Calculated properties

Rb2KYF6 (space group Fm-3m) by DFT (PBEsol) => onset of strong absorption (10 per μm) 7.734 eV, reflectance at 589 nm 3.774 %, refractive index at 589 nm 1.482, extinction coefficient at 589 nm 0.000, refractive index at 193 nm 1.677, extinction coefficient at 193 nm 0.047
Al4 In2 P1 Sb5 (space group P3m1) by DFT (r2SCAN) => onset of strong absorption (10 per μm) 2.346 eV, reflectance at 589 nm 35.58 %, refractive index at 589 nm 3.939, extinction coefficient at 589 nm 0.251, refractive index at 193 nm 0.935, extinction coefficient at 193 nm 2.339
As3 Cs1 Mg1 Zn3 (space group Pmm2), constrained to the CsCdZn₃As₃ lattice by DFT (PBEsol) => onset of strong absorption (10 per μm) 1.876 eV, reflectance at 589 nm 41.34 %, refractive index at 589 nm 4.438, extinction coefficient at 589 nm 0.828, refractive index at 193 nm 0.896, extinction coefficient at 193 nm 1.959
diamond cubic silicon (space group Fd3̄m) by mBJ => onset of strong absorption (10 per μm) 3.216 eV, reflectance at 589 nm 32.18 %, refractive index at 589 nm 3.622, extinction coefficient at 589 nm 0.000, refractive index at 193 nm 1.141, extinction coefficient at 193 nm 2.854; vs measured: refractive index = 3.5 (mid-infrared)
K2CuAuI6 (space group I4/mmm) by DFT (r2SCAN) => onset of strong absorption (10 per μm) 0.853 eV, refractive index at 193 nm 2.225, extinction coefficient at 193 nm 1.001
As2 O8 Pb1 Ti1 (space group P3̄), constrained to the BaTiAs₂O₈ lattice by DD-RSH-CAM => onset of strong absorption (10 per μm) 5.934 eV, reflectance at 589 nm 10.47 %, refractive index at 589 nm 1.956, extinction coefficient at 589 nm 0.000, refractive index at 193 nm 2.746, extinction coefficient at 193 nm 0.599
silicon carbide (space group P3m1), -2% [11̄00] uniaxial strain by hybrid DFT (HSE06) => onset of strong absorption (10 per μm) 5.708 eV, reflectance at 589 nm 18.36 %, refractive index at 589 nm 2.499, extinction coefficient at 589 nm 0.000, refractive index at 193 nm 3.586, extinction coefficient at 193 nm 0.517; vs measured: unstrained SiC (phase not stated): refractive index = 2.65 (visible)
cesium hexafluoroscandate (space group Fm3̄m) by MVS => onset of strong absorption (10 per μm) 8.270 eV, reflectance at 589 nm 3.874 %, refractive index at 589 nm 1.490, extinction coefficient at 589 nm 0.000, refractive index at 193 nm 1.627, extinction coefficient at 193 nm 0.000
2H-tungsten ditelluride (space group P6₃/mmc), -1.5% [112̄0] uniaxial strain by HLE17 (remark: doubtful) => onset of strong absorption (10 per μm) 1.309 eV
BaLaAgSe3 (space group P21/m) by DFT (PBEsol) => onset of strong absorption (10 per μm) 2.416 eV, reflectance at 589 nm 28.60 %, refractive index at 589 nm 3.288, extinction coefficient at 589 nm 0.181, refractive index at 193 nm 1.918, extinction coefficient at 193 nm 2.067
As1 B8 N2 P3 Sb2 (space group C2) by r2SCANh => onset of strong absorption (10 per μm) 3.426 eV, reflectance at 589 nm 28.38 %, refractive index at 589 nm 3.280, extinction coefficient at 589 nm 0.000, refractive index at 193 nm 3.042, extinction coefficient at 193 nm 2.818
wadsleyite (magnesium orthosilicate), P = 20 GPa by hybrid DFT (HSE06) => onset of strong absorption (10 per μm) 8.949 eV, reflectance at 589 nm 5.694 %, refractive index at 589 nm 1.627, extinction coefficient at 589 nm 0.000, refractive index at 193 nm 1.744, extinction coefficient at 193 nm 0.000; vs measured: Mg2SiO4 (beta, Imma) at ambient pressure: refractive index = 1.702 (mean index of birefringent phase)
S2 Se4 Sn2 Ti1 (space group P3m1), P = 3 GPa by HSEsol => onset of strong absorption (10 per μm) 1.679 eV, reflectance at 589 nm 35.02 %, refractive index at 589 nm 3.682, extinction coefficient at 589 nm 0.862, refractive index at 193 nm 2.310, extinction coefficient at 193 nm 2.092
Ba3PbO4 (space group Amm2) by DFT (PBEsol) => onset of strong absorption (10 per μm) 2.790 eV, reflectance at 589 nm 20.38 %, refractive index at 589 nm 2.646, extinction coefficient at 589 nm 0.000, refractive index at 193 nm 1.901, extinction coefficient at 193 nm 0.778
CdSnZn2O4 (space group P2/m) by hybrid DFT (HSE06) => onset of strong absorption (10 per μm) 2.102 eV, reflectance at 589 nm 27.65 %, refractive index at 589 nm 3.139, extinction coefficient at 589 nm 0.472, refractive index at 193 nm 1.772, extinction coefficient at 193 nm 1.190
wurtzite-stannite Cu₂HgSiSe₄ by DFT (r2SCAN) => onset of strong absorption (10 per μm) 1.787 eV, reflectance at 589 nm 30.95 %, refractive index at 589 nm 3.330, extinction coefficient at 589 nm 0.737, refractive index at 193 nm 2.248, extinction coefficient at 193 nm 1.701
wolframite nickel tungstate, (010) plane strained biaxially by +1% by DFT (PBEsol) => onset of strong absorption (10 per μm) 2.292 eV, reflectance at 589 nm 29.09 %, refractive index at 589 nm 3.308, extinction coefficient at 589 nm 0.321, refractive index at 193 nm 1.756, extinction coefficient at 193 nm 1.154
ilmenite-type zinc metagermanate, (112̄0)-plane biaxial strain: -2.25%, cell clamped out of plane by DFT (PBEsol) => onset of strong absorption (10 per μm) 4.370 eV, reflectance at 589 nm 13.19 %, refractive index at 589 nm 2.140, extinction coefficient at 589 nm 0.000, refractive index at 193 nm 2.439, extinction coefficient at 193 nm 0.705
mercury telluride (space group P3₂21) by hybrid DFT (HSE06) => onset of strong absorption (10 per μm) 2.380 eV, reflectance at 589 nm 35.46 %, refractive index at 589 nm 3.939, extinction coefficient at 589 nm 0.143, refractive index at 193 nm 1.073, extinction coefficient at 193 nm 1.660; vs measured: HgTe (F-43m): refractive index = 3.7
La1 Mg2 O6 Ta1 (space group R3̄), P = 5 GPa by DFT (PBEsol) => onset of strong absorption (10 per μm) 4.513 eV, reflectance at 589 nm 14.19 %, refractive index at 589 nm 2.209, extinction coefficient at 589 nm 0.000, refractive index at 193 nm 2.157, extinction coefficient at 193 nm 1.259
Bi1 O4 Sc1 (space group Cmmm), (010) plane strained biaxially by +1% by evGW0@r2SCAN => onset of strong absorption (10 per μm) 3.188 eV, reflectance at 589 nm 15.90 %, refractive index at 589 nm 2.326, extinction coefficient at 589 nm 0.003, refractive index at 193 nm 2.138, extinction coefficient at 193 nm 0.537
Cu2 Mo1 Se4 (space group I4̄2m), shear strain of +3.6% between the [100] and [001] directions by hybrid DFT (HSE06) => onset of strong absorption (10 per μm) 2.134 eV, reflectance at 589 nm 37.01 %, refractive index at 589 nm 4.070, extinction coefficient at 589 nm 0.377, refractive index at 193 nm 1.647, extinction coefficient at 193 nm 1.547
SrAg2SnS3Se (space group P1) by hybrid DFT (HSE06) => onset of strong absorption (10 per μm) 2.851 eV, reflectance at 589 nm 21.89 %, refractive index at 589 nm 2.758, extinction coefficient at 589 nm 0.021, refractive index at 193 nm 2.326, extinction coefficient at 193 nm 1.699
Na1 S1 Se1 Y1 (space group R3m), shear strain of +4.5% between the [0001] and [11̄00] directions by MGGAC => onset of strong absorption (10 per μm) 3.743 eV, reflectance at 589 nm 15.67 %, refractive index at 589 nm 2.310, extinction coefficient at 589 nm 0.000, refractive index at 193 nm 2.628, extinction coefficient at 193 nm 1.203
Co1 F6 Na1 Rh1 (space group P312) by DFT (PBEsol) => onset of strong absorption (10 per μm) 5.314 eV, reflectance at 589 nm 6.660 %, refractive index at 589 nm 1.658, extinction coefficient at 589 nm 0.201, refractive index at 193 nm 1.869, extinction coefficient at 193 nm 0.914
NaGaAsH (space group P63mc), on the lattice of NaGaPH by DSH => onset of strong absorption (10 per μm) 3.820 eV, reflectance at 589 nm 20.76 %, refractive index at 589 nm 2.674, extinction coefficient at 589 nm 0.000, refractive index at 193 nm 1.970, extinction coefficient at 193 nm 2.039
Ag3 As1 K3 Sb1 (space group R3m), P = 3 GPa by DFT (r2SCAN) => onset of strong absorption (10 per μm) 1.859 eV, reflectance at 589 nm 38.68 %, refractive index at 589 nm 4.110, extinction coefficient at 589 nm 0.836, refractive index at 193 nm 1.075, extinction coefficient at 193 nm 1.232
Sn4PbZnSe6 (space group C2/m) by hybrid DFT (HSE06) => onset of strong absorption (10 per μm) 1.389 eV, reflectance at 589 nm 52.40 %, refractive index at 589 nm 5.152, extinction coefficient at 589 nm 2.334, refractive index at 193 nm 0.913, extinction coefficient at 193 nm 1.672
Hg2 Mg2 S1 Se3 (space group Pm) by Hartree-Fock => onset of strong absorption (10 per μm) 7.811 eV, reflectance at 589 nm 9.182 %, refractive index at 589 nm 1.869, extinction coefficient at 589 nm 0.000, refractive index at 193 nm 2.126, extinction coefficient at 193 nm 0.000
MgZn5SiO8 (space group Immm) by DFT (r2SCAN) => onset of strong absorption (10 per μm) 4.472 eV, reflectance at 589 nm 10.57 %, refractive index at 589 nm 1.964, extinction coefficient at 589 nm 0.000, refractive index at 193 nm 2.203, extinction coefficient at 193 nm 0.660
As1 In3 P1 Sb1 (space group Pm), -3.6% axial strain along [100] at fixed cross-section by DFT (r2SCAN) => onset of strong absorption (10 per μm) 1.853 eV, reflectance at 589 nm 37.65 %, refractive index at 589 nm 3.992, refractive index at 193 nm 1.098, extinction coefficient at 193 nm 2.423
antimony trifluoride (space group Ama2) by HLE17 => onset of strong absorption (10 per μm) 5.681 eV, reflectance at 589 nm 5.790 %, refractive index at 589 nm 1.634, extinction coefficient at 589 nm 0.000, refractive index at 193 nm 1.898, extinction coefficient at 193 nm 1.274; vs measured: refractive index = 1.667 (at 589 nm, greatest principal value)